GGA-PBEsol gives LaYAl2O6 (space group R32, rhombohedral) (-2% (10-10) biaxial strain) a V/N of 10.2 A^3/atom.